With MS2, we obtain for GaAlP2 in P3m1 (remark: doubtful: the k-points may have missed a band edge, or a crossing of bands) a conduction-band effective mass of 0.32 m0.